{"compound": "reaction CFI(g) + e⁻ → CI⁺(g) + F(g) + 2e⁻", "method": "PBE0-D3(BJ)//ωB97X-D3(BJ)", "thermochemical onset at 0 K [eV]": 13.62}
{"compound": "amorphous SiO2 with 4.1 OH per nm²", "system": "reaction O-H* + Ru(tmm)(CO)3 → O-Ru(CO)3(tmm·H)* (Ru(tmm)(CO)3 = tricarbonyl(trimethylenemethane)ruthenium) at a full inhibitor layer of (3-aminopropyl)triethoxysilane (bound by APTES + H* → SiC7H18NO2* + C2H6O; 1.4 per nm²), less one molecule per cell,, 1.45 nm² cell", "method": "HSE06-D3(BJ)//r2SCAN+rVV10", "remark": "not checked against measurements; one patch of a glass that a learned potential made; the slab has a lower form", "reaction energy to the adsorbed products, relative to the separated reactants [eV]": -0.79}
{"compound": "substrate-free Hf₀.₅Zr₀.₅O₂ film 6 cation layers thick, cut parallel to the (010) plane of the antipolar Pbca crystal", "system": "hkl relative to a 10.0 Å × 5.2 Å × 5.1 Å cell, alternating Hf and Zr cation planes, unpassivated", "method": "r2SCAN+rVV10", "remark": "not checked against measurements; the k-mesh can miss a band edge", "ionisation energy on the higher-vacuum-level side [eV]": 8.31, "ionization energy of the surface with the lower vacuum level [eV]": 7.41, "electron affinity referenced to the higher of the slab's two vacuum levels [eV]": 4.79, "EA (lower-vacuum-level face) [eV]": 3.89, "calculated VBM–CBM gap (counting any surface states) [eV]": 3.53}
{"compound": "gaseous GaCl3(OMe2)", "method": "PBE0-D3(BJ)", "permanent electric dipole moment [D]": 5.60, "highest occupied molecular orbital (HOMO) energy [eV]": -8.71, "calculated E_gap (HOMO-LUMO) [eV]": 7.81, "ZPVE [kJ/mol]": 227.1, "standard entropy S° at 298 K [J/(mol K)]": 438, "strongest IR band position (harmonic) [cm^-1]": 922}
{"compound": "aqueous [Ga(C₂H₄NO₂)(H₂O)₄]²⁺ ion", "system": "octahedral, singlet, ligand bound by 1 O on N and 1 carbonyl O, protonated at amide N; ligand, in any protonation state: acetohydroxamate", "method": "ωB97M-V/SMD//B3LYP-D4 with 12 explicit outer waters", "intrinsic atomic orbital charge summed over the explicit outer waters [e]": 0.59}
{"compound": "amorphous indium zinc oxide with an atomic In:Zn ratio of 1:1", "system": "H on metal at an O vacancy holding two H (charge 0)", "method": "LAK on r2SCAN geometries", "remark": "such values missed their lab check, which had only other elements; a learned potential made the glass; some sites include a lasting rearrangement of the glass", "absolute ²H quadrupole coupling constant C_Q, averaged over 8 sites [MHz]": 0.062, "magnitude of the ²H NQCC C_Q, lowest of 8 sites [MHz]": 0.040, "max abs(C_Q) for ²H over 8 sites [MHz]": 0.094, "1σ spread in the magnitude of C_Q(²H) across 8 sites [MHz]": 0.016}
{"compound": "uptake of H⁺ and Cl⁻ ions by the [TaOCl(OH)₃(H₂O)]⁻ anion in aqueous medium to form [TaCl₂(OH)₄]⁻ plus H₂O", "method": "ωB97M-V/SMD//B3LYP-D4 with no outer waters and a literature proton hydration energy", "remark": "not checked against measurements, and ωB97M-V/SMD's mean absolute error on binding constants is 8.1 log units", "logarithm of the equilibrium constant (log_10 K) at 25 °C": 6.4, "ΔG°_rxn(25 °C) [kJ/mol]": -36.7}
{"compound": "HfO⁺ + OH⁻ channel in the electron-impact ion-pair dissociation of gas-phase HfO(OH)", "method": "B2GP-PLYP-D3(BJ)//ωB97X-D3(BJ)", "remark": "not checked against measurements", "thermochemical onset at 0 K [eV]": 10.73}
{"compound": "amorphous Si₃N₄ with 4.3 NH₂ and 4.3 NH per 100 Å² of surface", "system": "reaction BuNH2 → C4H10N* + H* (by N-H scission, opening one of the surface's Si-N bonds; BuNH2 = butylamine), 1.16 nm² of surface per supercell", "method": "r2SCAN+rVV10", "remark": "this method missed its lab check on barriers; its edge-sharing tetrahedra may be unusually reactive; one patch of a glass that a learned potential made; the slab has a lower form", "E_TS − E_IS, with the adsorbed state as initial state (IS) [eV]": 1.60, "ΔE‡ relative to the separated reactants [eV]": 0.69}
{"compound": "gas-phase dissociation Sc(OMe)2 → Sc(OMe) + OCH3", "method": "PBE0-D3(BJ)//ωB97X-D3(BJ)", "remark": "not checked against measurements", "bond dissociation energy D_0 [eV]": 4.58}
{"compound": "MnP-type nickel monosilicide", "system": "P on the Si site (P_Si)", "method": "RPBE", "remark": "not checked against measurements", "lowest principal elastic dipole moment (positive sign: defect expands the lattice) [eV]": -0.7, "intermediate eigenvalue of the elastic dipole tensor (positive for lattice expansion) [eV]": 0.0, "maximum eigenvalue of the elastic dipole tensor P_ij (positive = expansive) [eV]": 0.3}
{"compound": "adsorbate-free Ru(0001)", "system": "C atom (bonded to 2 H and C, and to 3 Ru of the surface) of intact adsorbed (2,4-dimethylpentadienyl)(ethylcyclopentadienyl)ruthenium, at a coverage of 0.99/nm²", "method": "r2SCAN ΔSCF on r2SCAN+rVV10 geometries", "remark": "its lab check passed, but had no case like this; partly dissociated, with a bond stretched by over 18%", "carbon 1s electron binding energy below the Fermi level after calibration against a single experimental peak [eV]": 284.77}
{"compound": "Ni3 cluster adsorbed on monolayer WSe₂", "method": "r2SCAN+rVV10", "remark": "this method missed its lab check; reactions weren't searched for, so a lower one may exist", "ΔE (surface-bond-breaking vs lowest-energy intact configuration) [eV]": -1.60}
{"compound": "MoBr₃ adsorbed on the (110) facet of Mo₃Si with Si as the terminating layer", "method": "r2SCAN+rVV10//rev-vdW-DF2", "remark": "the same calculation in rev-vdW-DF2 missed its lab check on binding energies", "ΔG_ads (harmonic approximation, 200 °C, 10 Pa) [eV]": -2.83, "ΔG_ads (harmonic approximation, 300 °C, 10 Pa) [eV]": -2.53, "ΔG_ads (harmonic approximation, 400 °C, 10 Pa) [eV]": -2.25}
{"compound": "monoclinic hafnium(IV) oxide", "system": "Si on the Hf site (Si_Hf), total spin moment of 1 μB in the -1 charge state and 0 μB in the -2 charge state", "method": "r2SCAN", "remark": "such barriers missed their lab check, and real ones can be far lower", "classical electron-capture energy barrier from the crossing of the configuration-coordinate curves, initial charge -1 [eV]": 0.13, "non-radiative electron-capture barrier by Marcus theory, starting from charge state -1 [eV]": 0.14}
{"compound": "the gas-phase ligand exchange TiCl4 + BH3 → TiHCl3 + BH2Cl", "method": "collision-limit rate theory on ωB97M-V//ωB97X-D3(BJ)", "remark": "not checked against measurements; no saddle was found, and the real rate may be far lower", "decadic logarithm of an upper limit on the probability that a collision results in reaction at 100 °C in the high-pressure limit": -7.2, "decadic logarithm of an upper limit on the probability that a collision results in reaction at 200 °C in the high-pressure limit": -5.4, "decadic logarithm of an upper limit on the probability that a collision results in reaction at 300 °C in the high-pressure limit": -4.2, "decadic logarithm of an upper limit on the probability that a collision results in reaction at 400 °C in the high-pressure limit": -3.4}
{"compound": "H interstitial near the amorphous Al₂O₃/amorphous In₃GaZn₂O₈ interface", "system": "on the a-Al₂O₃ side, 3.2 Å from interface 1, bonds: 1 O at charge +1, 2 Al and 1 Zn at charge -1", "method": "HSE06", "remark": "one site in one model; one charge is only metastable; this method missed its lab check; includes rebonding", "ΔQ (+1/0) [amu^½ Å]": 8.3}
{"compound": "Lu–F bond in gas-phase LuF", "method": "CCSD(T)//ωB97X-D3(BJ)", "remark": "not checked against measurements; includes a large, rough spin-orbit shift; an atom's spin-orbit lowering may be too small", "bond dissociation energy D_0 [eV]": 7.37}
{"compound": "gaseous CH3CHFCH3", "system": "name: 2-fluoropropane", "method": "PBE0-D3(BJ)//ωB97X-D3(BJ)", "vertical ionisation energy (VIE) [eV]": 11.60, "IE_ad [eV]": 10.66}
{"compound": "gaseous TaHF2", "system": "name: difluorohydridotantalum", "method": "ωB97X-D3(BJ)", "remark": "a ground state's spin is unsure", "d(Ta–H) [Å]": 1.763, "central atom–ligand distance d(Ta–F) [Å]": 1.873, "∠F–Ta–F [°]": 142, "F–Ta–H interatomic angle [°]": 109}
{"compound": "free-standing (110) slab of tetragonal (P42/nmc) ZrO₂ with 6 cation layers", "system": "indices referred to a 3.6 × 3.6 × 5.2 Å cell, 1 O adsorbed as peroxide per 26 Å² surface cell on each side", "method": "HSE06 on r2SCAN+rVV10 geometries", "remark": "not checked against measurements", "E(parent bulk) − E(monoclinic P21/c bulk) [meV per cation]": 95.3}
{"compound": "HfSiO4", "space_group": "I41/amd", "system": "vacancy of O next to interstitial H, charge -1, C1 symmetry, atom: the defect's H, with 2 Hf, 3 O and 1 Si as neighbours", "method": "r2SCAN", "highest single-atom vibrational wavenumber with all other atoms frozen [cm^-1]": 1514, "Einstein wavenumber along the intermediate principal axis (all other atoms fixed) [cm^-1]": 1118, "ν̃_E (softest axis, all other atoms fixed) [cm^-1]": 970}
{"compound": "a-InGaZnO (In:Ga:Zn = 4:2:3)", "system": "O atom (bonded to 2 In and 1 Zn; 3.06 Å from the defect) at an O vacancy holding two H (charge +2; as one H on metal and a hydroxyl; the missing O was bonded to 4 In; nearest metals In at 2.1 Å, In at 2.3 Å, In at 2.6 Å, In at 2.6 Å and In at 3.3 Å)", "method": "LAK on r2SCAN geometries", "remark": "such values missed their lab check; a learned potential made the glass", "C_Q(¹⁷O) [MHz]": 3.64}
{"compound": "the aqueous cleavage of the Si-Si bond of SiF2-Si on an edge of a ten-atom cage cut from silicon and capped with H, as on a (100) face (a cluster model of silicon) by water", "system": "3 further explicit waters, in pure water, associative path", "method": "ωB97M-V/C-PCM//B3LYP-D4", "remark": "this method missed its lab check", "ΔG‡(25 °C, largest rise from reactants or any earlier minimum) [kJ/mol]": 70.5, "log10(k_Eyring/s⁻¹) per bond at 25 °C in pure water": 0.4}